DFT results

We ran PBEsol on r2SCAN+rVV10 geometries on a slab of Pca2_1 Hf0.5Zr0.5O2(001) in contact on both sides with the Si face of short-circuited CoSi2(001) electrodes (8 cation planes thick, ordered alloy, fluorite-type CoSi2 strained to fit the film, abrupt single-domain model, polarization counted from cubic fluorite, with 1/2 O removed and 1/2 F added for each outermost cation at its top interface, polarized toward the top interface) (remark: not checked against measurements; the electrode is strained by up to 5.1%; includes any change in the interface's reconstruction) and found that its energy change from the stoichiometric interface (relative to O2 and F2 at 0 K, uncorrected) is 0.40 eV per O replaced.